First-principles data

Within B3LYP-D4/C-PCM, the second transition state in the aqueous cleavage of the Si-N bond of Si(CH3)(NH2)2-NHSiH3 (a cluster model of SiCN) by HF with HCl (3 further explicit waters, etchant at 1 mol/L, its parts already together, associative path; at this point: 2 H transfers) is found to have a Si(central)–N(leaving) bond length of 1.773 Å and a magnitude of the imaginary frequency ν‡ of 580 cm^-1. the third activated complex formed as H3PO4 breaks the Si–N bond of Si(NH2)2(OH)-NHSiH3 (a cluster mimicking silicon nitride) in aqueous solution (3 further explicit waters, etchant at 1 mol/L, associative path; at this point: Si-O forms) was studied in B3LYP-D4/C-PCM, where its Si(central)–N(leaving) bond length equals 1.761 Å, its magnitude of the imaginary frequency ν‡ equals 158 cm^-1, its forming Si–O bond distance equals 2.273 Å and its ∠(forming bond, bond to LG) equals 167 °.